{"formula": "Ti2SiAs3", "sg": "P-4m2", "case": "neutral As-on-Si antisite, 48-atom cell, from the pure elements", "xc": "r²SCAN", "formation energy [eV]": 0.3}
{"formula": "ordered NbAs0.25P0.75", "sg": "Pc", "case": "neutral As(P) defect (site 1 of 3), 32-atom cell, μi = μi(pure element)", "xc": "r2SCAN+rVV10", "formation energy [eV]": 0.7}
{"formula": "Cs2SrPb2Se4", "sg": "C2/m", "case": "neutral Cs interstitial, 27-atom cell, from the pure elements", "xc": "GGA-PBEsol", "remark": "doubtful", "formation energy [eV]": 0.5}
{"formula": "BRh6Sc2", "sg": "Fm-3m", "case": "neutral V(Rh) defect, 36-atom cell, μi = μi(pure element)", "xc": "HSE", "remark": "doubtful: it includes the strain energy of another functional's geometry", "formation energy [eV]": 2.6}
{"formula": "YZr2Pt9", "sg": "P4/mmm", "case": "neutral Pt vacancy (site 1 of 4), 24-atom cell, from the pure elements", "xc": "PET-OMat-S (machine-learned potential)", "formation energy [eV]": 1.9}
{"formula": "TaW4N5", "sg": "P-6m2", "case": "neutral W vacancy (site 2 of 2), 40-atom cell, from the pure elements", "xc": "PET-OMAD-S (machine-learned potential)", "formation energy [eV]": -2.4}
{"formula": "Ag3Ba2MgSn4", "sg": "P-4m2", "case": "neutral N(i) defect, 30-atom cell, μi = μi(pure element)", "xc": "r²SCAN", "formation energy [eV]": 0.9}
{"formula": "Mg3ScZn8", "sg": "P3m1", "case": "neutral Sc(Zn) defect (site 4 of 4), 36-atom cell, μi = μi(pure element)", "xc": "HSE", "remark": "doubtful: it includes the strain energy of another functional's geometry", "formation energy [eV]": 0.8}
{"formula": "Pd2Si2Yb", "sg": "I4/mmm", "case": "neutral V(Si) defect, 25-atom cell, μi = μi(pure element)", "xc": "GGA-PBEsol", "formation energy [eV]": 2.2}
{"formula": "B3Ca4O10Pr", "sg": "Cm", "case": "neutral V(B) defect (site 1 of 2), 36-atom cell, μi = μi(pure element)", "xc": "r²SCAN", "formation energy [eV]": 8.2}
{"formula": "ordered Cd0.4Zn0.6S0.6Se0.4", "sg": "Cm", "case": "neutral V(S) defect (next to 4 Zn), 30-atom cell, μi = μi(pure element)", "xc": "GGA-PBEsol", "formation energy [eV]": 3.7}
{"formula": "PScTi", "sg": "P4/nmm", "case": "neutral Ti(P) defect, 48-atom cell, μi = μi(pure element)", "xc": "MACE-MPA-0 (machine-learned potential)", "formation energy [eV]": 5.3}
{"formula": "Pd4Sb4Zr3", "sg": "P1", "case": "neutral V(Zr) defect (11-fold site), 33-atom cell, μi = μi(pure element)", "xc": "HSE", "remark": "doubtful: it includes the strain energy of another functional's geometry", "formation energy [eV]": 3.3}
{"formula": "K2HN3C3O3", "sg": "Cmcm", "case": "neutral H(i) defect, 24-atom cell, μi = μi(pure element)", "xc": "DFT-LDA", "remark": "doubtful: it includes the strain energy of another functional's geometry", "formation energy [eV]": 1.6}
{"formula": "Au4Ga2Mg2Sr3", "sg": "P-3m1", "case": "neutral V(Sr) defect (12-fold site), 33-atom cell, μi = μi(pure element)", "xc": "GGA-PBEsol", "formation energy [eV]": 3.0}
{"formula": "Fe2Gd", "sg": "Fd-3m", "case": "neutral V(Gd) defect, iron-rich, 24 atoms/cell", "xc": "r²SCAN", "remark": "doubtful: it includes the strain energy of another functional's geometry", "formation energy [eV]": 1.6}
{"formula": "Mg4Au3Ge", "sg": "P4/mmm", "case": "neutral Mg-on-Au antisite (next to 6 Au and 8 Mg), 32-atom cell, from the pure elements", "xc": "TM", "remark": "doubtful: it includes the strain energy of another functional's geometry", "formation energy [eV]": 0.9}
{"formula": "CoGeTe", "sg": "Pbca", "case": "neutral Te(Ge) defect, 24-atom cell, μi = μi(pure element)", "xc": "optPBE-vdW", "remark": "doubtful: it includes the strain energy of another functional's geometry", "formation energy [eV]": 1.2}
{"formula": "AuGa2Sc4Zn", "sg": "R-3m", "case": "neutral V(Ga) defect, 32-atom cell, μi = μi(pure element)", "xc": "r2SCAN+D3(BJ)+SOC", "formation energy [eV]": 2.1}
{"formula": "ordered Mg0.1Cd0.1Zn0.8Te", "sg": "P1", "case": "neutral Zn(Te) defect (site 8 of 10), 40-atom cell, μi = μi(pure element)", "xc": "GGA-PBEsol", "remark": "doubtful", "formation energy [eV]": 3.2}
{"formula": "ordered In0.875Ga0.125P0.75As0.25", "sg": "Pm", "case": "neutral V(In) defect (site 7 of 7), 32-atom cell, μi = μi(pure element)", "xc": "GGA-PBEsol", "formation energy [eV]": 3.5}
{"formula": "Zr2Ti2VN5", "sg": "I4mm", "case": "neutral N vacancy (next to 2 Ti and 4 Zr), 50-atom cell, from the pure elements", "xc": "SG4", "remark": "doubtful: it includes the strain energy of another functional's geometry", "formation energy [eV]": 2.8}
{"formula": "CuIrMg4", "sg": "P4/mmm", "case": "neutral C(i) defect, 24-atom cell, μi = μi(pure element)", "xc": "optPBE-vdW", "formation energy [eV]": 1.7}
{"formula": "Fe3Sn7", "sg": "Im-3m", "case": "neutral B(i) defect, iron-rich, 40 atoms/cell", "xc": "GGA-PBEsol", "formation energy [eV]": 1.6}
{"formula": "AlLaPt4Zn2", "sg": "R-3m", "case": "neutral Pt(La) defect, 32-atom cell, μi = μi(pure element)", "xc": "optPBE-vdW", "remark": "doubtful: it includes the strain energy of another functional's geometry", "formation energy [eV]": 3.5}
{"formula": "CN4Nb3Ti2", "sg": "P-6m2", "case": "neutral C(i) defect, 40-atom cell, μi = μi(pure element)", "xc": "GGA-PBEsol", "formation energy [eV]": -1.2}
{"formula": "BaCaMgTe3", "sg": "Cmcm", "case": "neutral Ca(Mg) defect, 36-atom cell, μi = μi(pure element)", "xc": "rev-vdW-DF2", "remark": "doubtful: it includes the strain energy of another functional's geometry", "formation energy [eV]": -0.6}
{"formula": "InLa12Y3", "sg": "P4/mmm", "case": "neutral La(Y) defect (site 1 of 2), 32-atom cell, μi = μi(pure element)", "xc": "HSE", "remark": "doubtful: it includes the strain energy of another functional's geometry", "formation energy [eV]": 0.0}
{"formula": "defect chalcopyrite Ga2HgS4", "case": "neutral H(i) defect, 35-atom cell, μi = μi(pure element)", "xc": "r²SCAN", "formation energy [eV]": 1.6}
{"formula": "Mo3Se8V", "sg": "Pmm2", "case": "neutral Vac(Mo) defect (site 3 of 3), 24-atom cell, μi = μi(pure element)", "xc": "DFT-LDA", "remark": "doubtful: it includes the strain energy of another functional's geometry", "formation energy [eV]": 5.3}
{"formula": "Ba2Au5Ag5", "sg": "Pmmm", "case": "neutral Ag vacancy (next to 3 Ag and 5 Au), 24-atom cell, from the pure elements", "xc": "r2SCAN+SOC", "remark": "doubtful: it includes the strain energy of another functional's geometry", "formation energy [eV]": 0.7}
{"formula": "RbAgZnS2", "sg": "Cmme", "case": "neutral Zn vacancy, 40-atom cell, from the pure elements", "xc": "r²SCAN", "formation energy [eV]": 3.8}